First-principles data

Formula; Space group; Case; Functional; Result
HfTaNi; P4/mbm; -; DFT-r2SCAN; "modulus of rigidity (G) 45 GPa; modulus of elasticity 124 GPa"
Cs₆MgTl₆Ge₆; R3̄; (0001)-oriented surface; DFT-r2SCAN; specific surface energy 0.19 J m⁻²